Computed values

Q: What does r²SCAN+U give for orthorhombic Ti2MnSbO8 (space group Cmmm, no. 65)?
A: The electron effective mass along the a axis is 1.7 m₀, the effective mass of electrons along the crystallographic c axis is 2.2 m₀ and the m_e*[010] is 15 m₀.

Q: What does r2SCAN meta-GGA give for Ra2Cu(PO4)2 (space group C2/m)?
A: The m_e*[010] is 7.3 m₀ and the conduction-band effective mass at 5° from the a axis is 40 m₀.

Q: What does r2SCAN meta-GGA give for orthorhombic CuCeSrSeS2 (space group Cmcm, no. 63)?
A: The electron effective mass along the a axis is 0.62 m₀, the m_e*[010] is 1.4 m₀ and the effective mass of electrons along the crystallographic c axis is 1.4 m₀.

Task: estimate the r²SCAN+U result for monoclinic PdNiBi2O6 (space group P2_1/c, no. 14).
Answer: electron effective mass at 6° from the c axis 1.1 m₀, m_e* (6° from a*) 1.3 m₀ and m_e*[010] 1.4 m₀

Q: What does r2SCAN meta-GGA give for monoclinic K4B10O19H4 (space group C2/c, no. 15)?
A: The effective electron mass at 21° to the [10−1] direction is 0.58 m₀, the m_e*[010] is 0.62 m₀ and the effective electron mass at 4° to the [101] direction is 0.71 m₀.

Q: What does r²SCAN+U give for tetragonal Cr2Ba2KF11 (space group I4/mmm, no. 139)?
A: The electron effective mass in the ab plane is 7.3 m₀ and the effective mass of electrons along the crystallographic c axis is 3.2 m₀.

Task: estimate the r2SCAN meta-GGA result for tetragonal AcSF (space group P4/nmm, no. 129).
Answer: electron effective mass in the ab plane 0.34 m₀ and effective mass of electrons along the crystallographic c axis 0.95 m₀

Task: estimate the r2SCAN meta-GGA result for monoclinic Ga11BiBa2O20 (space group Cm, no. 8).
Answer: effective mass of electrons at an angle of 7° to the normal of the ab plane 0.53 m₀, conduction-band effective mass at 7° from the a axis 0.77 m₀ and m_e*[010] 1.5 m₀

Q: What does r²SCAN+rVV10 give for monoclinic Tl5I2Cl3 (space group C2/m, no. 12)?
A: The m_e*[010] is 0.29 m₀, the effective mass of electrons at an angle of 5° to the normal of the ab plane is 0.33 m₀ and the conduction-band effective mass at 5° from the a axis is 0.42 m₀.

Task: estimate the r²SCAN+rVV10 result for K2Ta3Cl9 (space group C2/m).
Answer: conduction-band effective mass at 12° from the a axis 2.9 m₀, effective mass of electrons at an angle of 12° to the normal of the ab plane 3.0 m₀ and m_e*[010] 5.3 m₀

Q: What does r²SCAN+rVV10 give for tetragonal CsBrF (space group I4/mmm, no. 139)?
A: The electron effective mass in the ab plane is 3.4 m₀ and the effective mass of electrons along the crystallographic c axis is 1.2 m₀.

Task: estimate the r²SCAN+rVV10 result for tetragonal PbSrTe2 (space group P4/mmm, no. 123).
Answer: electron effective mass in the ab plane 0.13 m₀ and effective mass of electrons along the crystallographic c axis 0.67 m₀

Task: estimate the r²SCAN+rVV10 result for Rb4BeBr6 (space group Cm).
Answer: conduction-band effective mass at 11° from the a axis 0.37 m₀, m_e*[010] 0.40 m₀ and effective mass of electrons at an angle of 11° to the normal of the ab plane 0.41 m₀

Task: estimate the r²SCAN+rVV10 result for Ba2ErCl7 (space group P21/c).
Answer: electron effective mass along the a axis 3.7 m₀, m_e*[010] 8.2 m₀ and effective mass of electrons along the crystallographic c axis 14 m₀

Q: What does r²SCAN+rVV10 give for orthorhombic PbS2 (space group Pnnm, no. 58)?
A: The effective mass of electrons along the crystallographic c axis is 0.49 m₀, the m_e*[010] is 0.68 m₀ and the electron effective mass along the a axis is 0.69 m₀.

Q: What does r2SCAN meta-GGA give for orthorhombic GaSiF5 (space group Immm, no. 71)?
A: The electron effective mass along the a axis is 0.36 m₀ and the m_e*[010] is 36 m₀.

Q: What does r²SCAN+rVV10 give for monoclinic ScLa2K3S6 (space group C2/m, no. 12)?
A: The m_e*[010] is 0.68 m₀, the effective electron mass at 17° to the [101] direction is 0.74 m₀ and the effective electron mass at 13° to the [10−1] direction is 0.96 m₀.

Q: What does r2SCAN meta-GGA give for orthorhombic SnO (space group P2_12_12_1, no. 19)?
A: The m_e*[010] is 0.19 m₀, the electron effective mass along the a axis is 0.75 m₀ and the effective mass of electrons along the crystallographic c axis is 0.90 m₀.

Q: What does r²SCAN+rVV10 give for orthorhombic PtO2 (space group Cmce, no. 64)?
A: The electron effective mass along the a axis is 0.77 m₀, the m_e*[010] is 1.1 m₀ and the effective mass of electrons along the crystallographic c axis is 1.3 m₀.

Task: estimate the r2SCAN meta-GGA result for RbGaH3 (space group Imm2).
Answer: m_e*[010] 0.50 m₀, electron effective mass along the a axis 0.77 m₀ and effective mass of electrons along the crystallographic c axis 1.6 m₀

Q: What does r2SCAN meta-GGA give for monoclinic CaCsAsO4 (space group P2_1/m, no. 11)?
A: The m_e* (8° from a*) is 0.47 m₀, the m_e*[010] is 0.48 m₀ and the electron effective mass at 8° from the c axis is 0.50 m₀.

Task: estimate the r2SCAN meta-GGA result for tetragonal CuCa2LiN2 (space group P4_2/mnm, no. 136).
Answer: electron effective mass in the ab plane 0.59 m₀ and effective mass of electrons along the crystallographic c axis 11 m₀

Task: estimate the r²SCAN+rVV10 result for triclinic C13H19Cl2NO (space group P-1, no. 2).
Answer: electron effective mass at 5° from the c axis 5.8 m₀, electron effective mass at 6° from the normal to the ac plane 17 m₀ and m_e* (5° from a*) 45 m₀

Task: estimate the r2SCAN meta-GGA result for trigonal Zn2PbRb3F9 (space group P-3m1, no. 164).
Answer: electron effective mass in the ab plane 0.51 m₀ and effective mass of electrons along the crystallographic c axis 0.59 m₀